At the r2SCAN level, a neutral Mn-site vacancy (V_Mn) (site 2 of 5) in Mn14FeCo in #123 (32-atom cell, from the pure elements) (remark: doubtful: two programs disagree under PBEsol) shows a defect formation energy of 0.8 eV.
At the SevenNet-0 (machine-learned potential) level, a neutral Sn vacancy in Sc6AlSn in P4/mmm (32-atom cell, from the pure elements) shows a defect formation energy of 3.2 eV.
According to PBEsol, a neutral K-site vacancy (V_K) in KNa2AsI6 in #146 (40-atom cell, from the pure elements) has a defect formation energy of 3.7 eV.
According to r2SCAN, a neutral Mg-site vacancy (V_Mg) (site 3 of 3) in Mg5Au4Ge in #123 (40-atom cell, from the pure elements) has a defect formation energy of 1.2 eV.